DFT results

Q: What does PBEsol give for YZrAl4 (space group F-43m)?
A: The wavenumber of the lowest-lying optical phonon at the Brillouin zone centre (negative if imaginary) is 155.7 1/cm.

Q: What does PBEsol give for Ga6LaSi (space group P4/mmm) (remark: doubtful)?
A: The mean density of states in a window of roughly ±0.2 eV centred on EF is 0.388 states/eV per atom.

Task: estimate the PBEsol result for Cu2Ru (space group P-3m1).
Answer: enthalpy of formation 0.2 eV atom⁻¹

Q: What does PBEsol give for CuIrSc2 (space group Fm-3m) (+2.4% biaxial strain in the (110) plane)?
A: The mean density of states in a window of roughly ±0.2 eV centred on EF is 0.599 states/eV per atom, the average electron speed at the Fermi level is 4.746 10⁵ m/s, the ΔE vs. the undeformed cell is 11.58 meV atom⁻¹ and the average of the two in-plane principal stresses (tension taken as positive) is 4.638 GPa.

Task: estimate the N12 result for Sc2Au2CuAg (space group I4/mmm).
Answer: cell volume per atom 17 Å³ per atom

Task: estimate the MACE-MPA-0 (machine-learned potential) result for SnAgSr (space group P6_3/mmc).
Answer: elastic stiffness constant C44 22.85 GPa, ν_VRH 0.246, speed of sound (longitudinal, polycrystalline) 3.112 km/s, polycrystalline transverse sound velocity 1.805 km/s and Debye temperature from elastic constants 194.6 K

Q: What does rSCAN give for ZrMoHfCN2 (space group Cmcm) (at 16 GPa)?
A: The mean density of states in a window of roughly ±0.4 eV centred on EF is 0.499 states/eV per atom.

Q: What does SG4 give for La3O4I (space group P4/mmm) (on the lattice of La3O4At)?
A: The total (electronic + ionic) dielectric constant is 20.